According to DFT-r2SCAN, tetragonal WMn₂Pd₉ intermetallic (P4/mmm) has a formation energy of -0.26 eV per atom.
According to DFT-r2SCAN, orthorhombic Hf₅Rh₆Au intermetallic (Immm) has a formation energy of -0.89 eV per atom.
At the DFT-r2SCAN level, triclinic Ag₆ZnGa intermetallic (P1̄) shows a formation energy of 0.06 eV per atom.
At the DFT-r2SCAN level, monoclinic actinium beryllium zirconium nitride (AcBeZrN₃) (P2₁/m) shows a formation energy of -1.52 eV per atom.
According to DFT-r2SCAN, triclinic sodium iron titanium telluride (NaFeTiTe₃) (P1̄) has a formation energy of -0.70 eV per atom.
At the r2SCAN+rVV10 level, CsLiPaSe3 (Cmcm) shows a formation energy of -1.65 eV per atom.
At the DFT-r2SCAN level, tetragonal Mg₄AuZn intermetallic (I422) shows a formation energy of -0.28 eV per atom.
According to DFT-r2SCAN, Pd3PtAl3Ge (R3) has a formation energy of -0.82 eV per atom.
At the DFT-r2SCAN level, orthorhombic samarium iridium germanide (SmIrGe₂) (Immm) shows a formation energy of -0.89 eV per atom.
At the DFT-r2SCAN level, La2PdPtSn4 (Amm2) shows a formation energy of -0.89 eV per atom.
At the DFT-r2SCAN level, monoclinic Ca₈RhAg₂ intermetallic (C2/m) shows a formation energy of -0.18 eV per atom.
According to DFT-r2SCAN, rhombohedral HfNb₂Zn₆ intermetallic (R3̄m) has a formation energy of -0.15 eV per atom.
At the DFT-r2SCAN level, triclinic Li₇CmO₆ (P1) shows a formation energy of -2.10 eV per atom.
According to DFT-r2SCAN, triclinic palladium gallium selenide (Pd₈GaSe₂) (P1̄) has a formation energy of -0.29 eV per atom.
At the r2SCAN+rVV10 level, monoclinic La₄TeSeS₂ (P2/m) shows a formation energy of -2.25 eV per atom.
At the DFT-r2SCAN level, monoclinic Ti₆ZnAl₂ intermetallic (C2/m) shows a formation energy of -0.24 eV per atom.